DFT results

- SnPtS4, two-dimensional (2D) nanosheet: SCAN calculated Eg^dir 2.120 eV
- PdBr2, sheet, on the lattice of NiBr2: HSE06 (remark: doubtful: this k-mesh is coarse for a metal) work function Φ 5.5 eV
- TiBiFe2O6 (R3), -2.25% strain along the [11-20] axis, no transverse cell relaxation: PBE calculated energy band gap 0.0 eV
- orthorhombic ZnSiN2 (Pna2_1), biaxially strained by -0.5% in the (001) plane: PBE+D3(BJ)+U average electron effective mass 0.34 m0
- NaCsSe (P4/nmm): PBEsol formation energy -0.8 eV/atom
- Rb2ZnCoCl6 (P-3m1): SevenNet-l3i5 (machine-learned potential) (remark: without LO-TO splitting) top zone-centre optical mode 259 cm-1
- ScAuSn (F-43m), on the lattice of LuAuSn: PBEsol Hill-averaged shear modulus GH 39.29 GPa, Hill Young's modulus EH 99.21 GPa, stiffness matrix element C11 108.6 GPa, stiffness matrix element C12 50.10 GPa, stiffness matrix element C44 47.90 GPa, νH 0.262
- PdNi3Si4 (Pm), (001) biaxial strain, ε∥ = +1.5%, ε⊥ = 0: PBEsol N(E) within ~0.2 eV of EF 0.266 states/eV per atom, E_strained − E_unstrained 6.860 meV/atom, average in-plane stress (tensile positive) 5.960 GPa
- AuGa3 (Pm-3n): vdW-DF-cx (remark: doubtful) N(E) within ~0.2 eV of EF 0.434 states/eV per atom
- Y2MgSe4 (Fd-3m): PBEsol formation energy -1.7 eV/atom
- cubic VC: PBE stiffness matrix element C44 192.2 GPa, νH 0.216, polycrystalline longitudinal sound velocity 10.10 km/s, S-wave velocity of the polycrystalline material 6.079 km/s, θD from elastic constants 962.8 K [lab value: Poisson's ratio = 0.22 (cubic)]
- P, sheet: PBEsol mean in-plane stiffness (2D Young's modulus) 54.26 N/m
- Cd2HgS2Se (P3m1), at 1 gigapascals: PBE calculated Eg^dir 0.183 eV
- BiSbSTe2 (R3m), biaxially strained by -2% in the (0001) plane: PBE+D3(BJ) (remark: doubtful) ε(0) 108
- ordered WSe1.75Te0.25 (P3m1), biaxially strained by -1.5% in the (0001) plane: PBE+D3(BJ) volume per atom 20 Å3/atom
- Ba2LaNbO6 (C2/m), biaxially strained by -1.6% in the (010) plane: PBEsol E_strained − E_unstrained 6.099 meV/atom, average in-plane stress (tensile positive) -3.956 GPa